## tetragonal Cu2AgSbS4 (space group #121), W_Sb center
HSE results
transition level above valence band (+1/0): 0.71 eV
transition level below conduction band (+1/0): 0.00 eV

## sapphire (aluminium oxide), La_Al–Mg_Al pair
r²SCAN results
remark: the host may rearrange around La_Al–Mg_Al(+1)
transition level above valence band (+2/+1): -0.36 eV
transition level above valence band (+1/0): 0.13 eV

## tetragonal Cd5OS4 (space group #119), V_O center
r2SCAN with HSE06 band edges results
remark: further charges may be stable
transition level above valence band (+2/0): 1.40 eV
transition level below conduction band (+2/0): 0.34 eV

## tetragonal AlHg2CuSe4 (space group #82), La_Hg center, crystallographic site 2c, frac. coords. [0, 0.5, 0.25]
r2SCAN+rVV10 with HSE06 band edges results
transition level above valence band (+1/0): 0.87 eV
transition level below conduction band (+1/0): 0.00 eV

## tetragonal BiMgBaF (space group #129), V_F center
DD-RSH-CAM results
transition level above valence band (+1/0): 1.25 eV
transition level below conduction band (+1/0): 0.46 eV

## NdB3O6 (space group C2/c), Ge on B's site, site 8f at 0.23 0.43 0.08
HSE results
remark: 4f levels left out
transition level above valence band (+1/-1): 3.55 eV
transition level below conduction band (+1/-1): 3.83 eV

## 2H-WSe2 (space group P63/mmc), Ru on W's site
DD-RSH-CAM results
transition level above valence band (+1/0): 0.49 eV
transition level below conduction band (+1/0): 1.03 eV
transition level above valence band (0/-1): 1.35 eV
transition level below conduction band (0/-1): 0.17 eV

## cubic Na3SbO3 (space group #217), Cl_O center
r2SCAN with HSE06 band edges results
transition level above valence band (+1/0): 1.88 eV
transition level below conduction band (+1/0): 2.21 eV
transition level above valence band (0/-1): 2.94 eV
transition level below conduction band (0/-1): 1.15 eV

## tetragonal Sn2ZnMgAs4 (space group #82), Li_Zn center
r2SCAN+rVV10 with HSE06 band edges results
transition level above valence band (0/-1): 0.02 eV
transition level below conduction band (0/-1): 0.95 eV

## BaZn(BO3)F (space group P-6), O vacancy
DD-RSH-CAM results
remark: further charges may be stable
transition level above valence band (+2/0): 4.72 eV
transition level below conduction band (+2/0): 3.03 eV

## monoclinic NbAlSr4O8 (space group #14), Ti_Nb center
HSE results
transition level above valence band (+1/-1): 1.20 eV
transition level below conduction band (+1/-1): 3.40 eV

## monoclinic Ba3Si4P6 (space group #11), S_P center, Wyckoff position 4f (0.29, 0.0, 0.18)
r2SCAN with HSE06 band edges results
transition level above valence band (+1/0): 1.07 eV
transition level below conduction band (+1/0): 0.01 eV

## orthorhombic MgBaO2 (space group #63), K_Ba center
r2SCAN with HSE06 band edges results
remark: further charges may be stable
transition level above valence band (0/-1): 0.81 eV
transition level below conduction band (0/-1): 3.87 eV

## monoclinic Ti2ZrPb3O9 (space group #8), Nb_Zr center
DD-RSH-CAM results
transition level above valence band (+1/0): 3.29 eV
transition level below conduction band (+1/0): 0.71 eV

## tetragonal MgCu2SiTe4 (space group #121), Zn_Cu center
r2SCAN+rVV10 with HSE06 band edges results
remark: further charges may be stable
transition level above valence band (+1/0): 1.52 eV
transition level below conduction band (+1/0): 0.04 eV

## rhombohedral Sr2OCN2 (space group #166), N_O center
HSE results
transition level above valence band (0/-1): 2.16 eV
transition level below conduction band (0/-1): 2.75 eV